Calculated properties

Task: estimate the r²SCAN result for Be12Ta [I4/mmm, No. 139].
Answer: density of states within about 0.4 eV of the Fermi energy 0.180 states/eV per atom

Task: estimate the GGA-PBEsol result for HfZr5C6 [C2/m, No. 12].
Answer: density of states within about 0.4 eV of the Fermi energy 0.161 states/eV per atom